Simulation summary

Th3Ti2N6 in #139
functional: r2SCAN
atomic volume: 13.9 A^3/atom

LiCrF4 in #143
functional: r²SCAN+U
atomic volume: 10.5 A^3/atom

NaCrTiO4 in #11
functional: r2SCAN
heat of formation: -2.73 eV per atom

K3Y3Sb4 in I-43d
functional: HSE06
calculated minimum direct energy gap: 1.44 eV